Computed values

At the PBEsol+DMFT level, a neutral Ni vacancy in K3NiO2 (P41212) (24-atom cell) shows a largest lasting moment of a d shell in the paramagnet of 1.026 μB and a largest instantaneous moment of a d shell of 1.149 μB.
According to PBEsol+DMFT, tetragonal NbCrN (P4/nmm) has a largest lasting moment of a d shell in the paramagnet of 0.155 μB and a largest instantaneous moment of a d shell of 1.917 μB.
At the PBEsol+DMFT level, Hf_Ni (site 1 of 2) in rhombohedral SrNi4O8 (R-3m) (1 in 8) shows a largest lasting moment of a d shell in the paramagnet of 1.541 μB and a largest instantaneous moment of a d shell of 1.698 μB.
At the PBEsol+DMFT level, tetragonal Hf3Fe2Cu (P4/mmm) shows a largest lasting moment of a d shell in the paramagnet of 0.227 μB, a largest instantaneous moment of a d shell of 1.675 μB and a mass enhancement of the quasiparticles of 1.176.
According to PBEsol+DMFT, Mg_Mn in tetragonal MnFe2Cd (P4/mmm) (1 in 8) has a largest lasting moment of a d shell in the paramagnet of 3.551 μB and a largest instantaneous moment of a d shell of 3.686 μB.
According to PBEsol+DMFT, the (001) surface of CoPt (P4/nmm) (7.2 Å film) has a largest lasting moment of a d shell in the paramagnet of 1.249 μB, a largest instantaneous moment of a d shell of 1.785 μB and a mass enhancement of the quasiparticles of 2.966.
At the PBEsol+DMFT level, tetragonal SrCuRhSb2 (P4/nmm) shows a largest lasting moment of a d shell in the paramagnet of 0.062 μB, a largest instantaneous moment of a d shell of 1.101 μB and a mass enhancement of the quasiparticles of 1.046.
According to PBEsol+DMFT, a (0001)-oriented surface of rhombohedral Pd3Se2 (R32) (5.2 Å film) has a largest lasting moment of a d shell in the paramagnet of 0.073 μB, a largest instantaneous moment of a d shell of 0.830 μB and a mass enhancement of the quasiparticles of 1.110.
According to PBEsol+DMFT, a (110)-oriented surface of orthorhombic MnFe3Co (Imm2) (4.0 Å film) has a largest lasting moment of a d shell in the paramagnet of 2.873 μB and a largest instantaneous moment of a d shell of 3.246 μB.
At the PBEsol+DMFT level, a film, in (001) orientation, of Ir2RhAl8 (about 11 Å thick (on the ordered crystal's own axes), with Ga for the outermost Al) shows a largest lasting moment of a d shell in the paramagnet of 0.000 μB, a largest instantaneous moment of a d shell of 1.158 μB and a mass enhancement of the quasiparticles of 1.015.
At the PBEsol+DMFT level, Fe substituting for Ga in Nb2GaC MAX phase (P63/mmc) (25% Fe) shows a largest lasting moment of a d shell in the paramagnet of 0.888 μB and a largest instantaneous moment of a d shell of 1.991 μB.
According to PBEsol+DMFT, triclinic H2VSeO5 (P-1) has a largest lasting moment of a d shell in the paramagnet of 1.043 μB and a largest instantaneous moment of a d shell of 1.605 μB.
According to PBEsol+DMFT, Ca substituting for Mg in MgVO2 (I41/amd) (1 in 8) has a largest lasting moment of a d shell in the paramagnet of 2.896 μB and a largest instantaneous moment of a d shell of 2.978 μB.
At the PBEsol+DMFT level, Bi substituting for Mo in MoVS2Se2 (P-6m2) (1 in 4) shows a largest lasting moment of a d shell in the paramagnet of 0.661 μB and a largest instantaneous moment of a d shell of 1.887 μB.
At the PBEsol+DMFT level, Cs substituting for Rb in Rb2VCl4Br2 (I4/mmm) (1 in 8) shows a largest lasting moment of a d shell in the paramagnet of 1.082 μB and a largest instantaneous moment of a d shell of 1.690 μB.
At the PBEsol+DMFT level, a (11-20)-oriented surface of hexagonal CoCuSn2 (P-6m2) (6.0 Å film) shows a largest lasting moment of a d shell in the paramagnet of 0.614 μB, a largest instantaneous moment of a d shell of 1.488 μB and a mass enhancement of the quasiparticles of 1.561.